First-principles data

Within transition-state theory on optB88-vdW//r2SCAN+rVV10, the reaction MoO2Br2 → MoO2Br* + Br* on bare W(110) (1.13 nm² cell, gas at 10 Pa) (remark: r2SCAN+rVV10 missed its lab check on sticking probabilities; a higher saddle may lie on the way; a lower, reacted state exists; the product can fall back, so it assumes a further step that takes 1 s; the saddle may be that of another motion) is found to have a log10 of net reaction events per site per second at 150 °C, disregarding competing reactions of 1.3, a log10 of net reaction events per site per second at 250 °C, disregarding competing reactions of 1.0, a log10 of net reaction events per site per second at 350 °C, disregarding competing reactions of 0.8 and a log10 of net reaction events per site per second at 450 °C, disregarding competing reactions of 0.7. The reaction [C6H5N]H* + Hf(NMe2)4 → [C6H5N]Hf(NMe2)3* + HNMe2 (Hf(NMe2)4 = tetrakis(dimethylamido)hafnium) at a full inhibitor layer of aniline (bound by aniline → C6H6N* + ½ H2; 3.9 per nm²), less one molecule per cell, on bare Cu(100) surface (1.01 nm² cell, gas at 10 Pa) was studied in transition-state theory on optB88-vdW//r2SCAN+rVV10 (remark: not checked against measurements; with estimated vibrations), where its log10 of net reaction events per site per second at 150 °C, disregarding competing reactions equals -6.0, its log10 of net reaction events per site per second at 250 °C, disregarding competing reactions equals -5.8 and its log10 of net reaction events per site per second at 350 °C, disregarding competing reactions equals -5.7. Within transition-state theory on r2SCAN+rVV10, the reaction C4H7O2* + H2 → nPrCOOH + H* at a full inhibitor layer of butanoic acid (bound by nPrCOOH + OH* → C4H7O2* + H2O; 4.5 per nm²) on amorphous Al2O3 with 7.2×10¹⁴ OH/cm² (1.11 nm² cell, gas at 10 Pa) (remark: this method missed its lab check on layers' densities and losses; a higher saddle may lie on the way; one patch of a glass that a learned potential made; the loss may only thin the layer; the reference surface relaxed to a lower form; the slab has a lower form) is found to have a log10 of net reaction events per site per second at 150 °C, disregarding competing reactions of -19.6, a log10 of net reaction events per site per second at 250 °C, disregarding competing reactions of -15.3, a log10 of net reaction events per site per second at 350 °C, disregarding competing reactions of -12.4 and a log10 of net reaction events per site per second at 450 °C, disregarding competing reactions of -10.3. The reaction [C6H6N]* + Mo(CO)6 → [C6H6N]Mo(CO)5* + CO at a full inhibitor layer of aniline (bound by aniline → C6H6N* + ½ H2; 4.5 per nm²) on bare TiN(100) (1.78 nm² cell, gas at 10 Pa) was studied in transition-state theory on rev-vdW-DF2//r2SCAN+rVV10 (remark: not checked against measurements; from a constrained structure, not a true saddle; the final products' energy is unknown; with estimated vibrations), where its log10 of net reaction events per site per second at 150 °C, disregarding competing reactions equals -64.3, its log10 of net reaction events per site per second at 250 °C, disregarding competing reactions equals -52.4 and its log10 of net reaction events per site per second at 350 °C, disregarding competing reactions equals -44.2. The reaction O-[C3H9Si]* + Si(NCO)4 → O-Si(NCO)3* + [C3H9Si]NCO at a full inhibitor layer of (dimethylamino)trimethylsilane (bound by SiMe3(NMe2) + H* → SiC3H9* + C2H7N; 2.8 per nm²) on amorphous SiO2 with 4.1 OH per nm² (1.45 nm² cell, gas at 10 Pa) was studied in transition-state theory on rev-vdW-DF2//r2SCAN+rVV10 (remark: not checked against measurements; an unconfirmed saddle; one patch of a glass that a learned potential made; the separated products may be too high; the slab has a lower form; with estimated vibrations), where its log10 of net reaction events per site per second at 150 °C, disregarding competing reactions equals -25.9, its log10 of net reaction events per site per second at 250 °C, disregarding competing reactions equals -21.7 and its log10 of net reaction events per site per second at 350 °C, disregarding competing reactions equals -18.8. The reaction O-H* + Ru(EtCp)2 → O-Ru(EtCp)* + EtCpH (Ru(EtCp)2 = bis(ethylcyclopentadienyl)ruthenium) on surface-hydroxylated (-111)-oriented monoclinic HfO2 carrying 2.3 terminally bound and 2.3 bridged OH per nm² (1.31 nm² cell, gas at 10 Pa) was studied in transition-state theory on HSE06-D3(BJ)//r2SCAN+rVV10 (remark: r2SCAN+rVV10 missed its lab check on sticking probabilities; an upper limit), where its log10 of net reaction events per site per second at 150 °C, disregarding competing reactions equals -15.0, its log10 of net reaction events per site per second at 250 °C, disregarding competing reactions equals -10.8, its log10 of net reaction events per site per second at 350 °C, disregarding competing reactions equals -8.7 and its log10 of net reaction events per site per second at 450 °C, disregarding competing reactions equals -7.5. Within transition-state theory on optB88-vdW//r2SCAN+rVV10, the reaction MoO2(acac)2 → MoC10H14O5* + O* (MoO2(acac)2 = bis(acetylacetonato)dioxomolybdenum) on Si(100)-(2×1), with one H on each dimer atom (2.36 nm² cell, gas at 10 Pa) (remark: r2SCAN+rVV10 missed its lab check on sticking probabilities; other bonds change too; the product can fall back, so it assumes a further step that takes 1 s) is found to have a log10 of net reaction events per site per second at 150 °C, disregarding competing reactions of 1.7, a log10 of net reaction events per site per second at 250 °C, disregarding competing reactions of 0.5, a log10 of net reaction events per site per second at 350 °C, disregarding competing reactions of -1.9 and a log10 of net reaction events per site per second at 450 °C, disregarding competing reactions of -3.8. The reaction [C2H3O2]* + CoCp(CO)2 → [C2H3O2]Co(C5H5)(CO)* + CO (CoCp(CO)2 = dicarbonyl(cyclopentadienyl)cobalt) at a full inhibitor layer of acetic acid (bound by AcOH → C2H3O2* + ½ H2; 7.6 per nm²) on bare Ru(0001) surface (1.57 nm² cell, gas at 10 Pa) was studied in transition-state theory on optB88-vdW//r2SCAN+rVV10 (remark: not checked against measurements; its electronic state is in doubt; with estimated vibrations), where its log10 of net reaction events per site per second at 150 °C, disregarding competing reactions equals -22.5, its log10 of net reaction events per site per second at 250 °C, disregarding competing reactions equals -18.5 and its log10 of net reaction events per site per second at 350 °C, disregarding competing reactions equals -15.8.